Computed values

formula & symmetry & case & functional & remark & result \\
\hline
amorphous In-Ga-Zn-O (In:Ga:Zn = 3:2:1) & - & Ga atom (bonded to 4 O; to 5 O without the defect; 2.15 Å from the defect) at an O vacancy (charge 0; the missing O was bonded to 1 In and 2 Ga; nearest metals Ga at 1.5 Å, In at 1.9 Å, Ga at 2.2 Å, Ga at 3.4 Å and Ga at 3.5 Å) & r²SCAN & not checked against measurements; a learned potential made the glass; with the core hole its sign may differ & Ga 1s binding energy shift in the initial-state approximation, relative to the Ga mean in the pristine film 0.04 eV; initial-state Ga 1s core-level binding energy shift relative to the same atom in the defect-free structure 0.35 eV \\
HfN & Fm-3m & I trapped at a vacancy of N, I next to 6 Hf and 12 N & r²SCAN & not checked against measurements; the lowest interstitial has a host atom off its site, which may take a high barrier to reach; the small cell strains the interstitial, raising its energy; the small cell strains the trapped impurity, raising its energy & vacancy trapping energy of interstitial iodine neglecting zero-point energy (positive when trapping is favorable) 5.68 eV; E_bind(I_i–vacancy) incl. ZPE (attraction positive) 5.68 eV \\
amorphous gallium zinc oxide with an atomic Ga:Zn ratio of 1:1 & - & Ga atom (bonded to 5 O; 3.04 Å from the defect) at an O vacancy holding two H (charge +2; as one H on metal and a hydroxyl; the missing O was bonded to 1 Ga and 2 Zn; nearest metals Ga at 1.7 Å, Zn at 2.1 Å, Zn at 2.1 Å, Zn at 2.9 Å and Zn at 3.8 Å) & LAK on r²SCAN geometries & such values missed their lab check; a learned potential made the glass & gallium-71 quadrupolar coupling C_Q 7.4 MHz \\
gaseous Mo(O)HCl & - & name: chlorohydridooxomolybdenum & binary-encounter-Bethe (BEB) theory on G0W0 levels//ωB97X-D3(BJ) & not checked against measurements & maximum of the total ionization cross section σ_ion(E) for electron collisions 10.1 Å²; electron energy E_max at peak ionization cross section 76 eV \\